DFT results

monoclinic Cu2AlInW4O16 (C2, #5) by PET-MAD-S 1.6 (machine-learned potential) → transverse speed of sound in a polycrystal 2.568 km/s, elastic Debye temperature 384.0 K
orthorhombic TiPd2 (Immm, #71) by PBEsol → transverse speed of sound in a polycrystal 2.271 km/s, elastic Debye temperature 310.6 K
monoclinic Mg3HgRhNi (C2, #5) by PET-OMat-S (machine-learned potential) → transverse speed of sound in a polycrystal 1.994 km/s, elastic Debye temperature 251.2 K
Ca4AsSeSCl (I-4m2) by LDA → transverse speed of sound in a polycrystal 3.318 km/s, elastic Debye temperature 380.4 K
triclinic AcAg2BSe3S (P1, #1) by PBEsol → transverse speed of sound in a polycrystal 1.865 km/s, elastic Debye temperature 224.6 K
monoclinic Ba3Pt3AlZn2In3 (Cm, #8) by PBEsol → transverse speed of sound in a polycrystal 1.623 km/s, elastic Debye temperature 183.4 K
monoclinic YAuSe2 (C2/m, #12) by HSE06 → transverse speed of sound in a polycrystal 1.299 km/s, elastic Debye temperature 140.1 K
Mg4ZnCdS6 (C2/m) by HSE06 → transverse speed of sound in a polycrystal 3.588 km/s, elastic Debye temperature 454.5 K
CuAg2VTe4 (P-42m) by LDA → transverse speed of sound in a polycrystal 1.445 km/s, elastic Debye temperature 160.3 K
monoclinic CrCo3Ni (Cm, #8) by PET-OMat-S (machine-learned potential) → transverse speed of sound in a polycrystal 3.538 km/s, elastic Debye temperature 526.1 K
rhombohedral InGaAl3As5 (R3m, #160) by PBEsol → transverse speed of sound in a polycrystal 2.876 km/s, elastic Debye temperature 331.1 K
Fe5Ni3 (R32) by PBEsol → transverse speed of sound in a polycrystal 2.669 km/s, elastic Debye temperature 400.4 K